{"formula": "Ti2CrAg", "sg": "P4/mmm", "xc": "r2SCAN meta-GGA", "net magnetization [T]": 0.17, "Fermi-level spin polarization [%]": -19}
{"formula": "Sc2AuGe", "sg": "P21/m", "xc": "r2SCAN meta-GGA", "shortest Au–Ge bond length [Å]": 2.74, "shortest Sc–Au bond length [Å]": 2.81, "shortest Sc–Ge bond length [Å]": 2.81}
{"formula": "intermetallic EuPdPb2", "sg": "Cmcm", "case": "Mössbauer hyperfine parameters of 151Eu", "xc": "r2SCAN meta-GGA", "δ(Eu) relative to EuF3 [mm/s]": -10.5, "quadrupole coupling eQV_zz at the Eu site [mm/s]": -8.08, "electric field gradient V_zz at Eu [×10²¹ V/m²]": -6.43, "EFG asymmetry parameter η at the Eu site": 0.48}
{"formula": "intermetallic Ti2IrAl", "sg": "F-43m", "xc": "r2SCAN meta-GGA", "net μ_spin (SOC) [μB per formula unit]": 2.03}